La2IrRh2Hg (C2/m) by r²SCAN+SOC (remark: doubtful: it includes the strain energy of another functional's geometry) -> mixing enthalpy with respect to R-3m La<sub>2</sub>Rh<sub>3</sub>Hg and R-3m La<sub>2</sub>Ir<sub>3</sub>Hg -1.074 meV per atom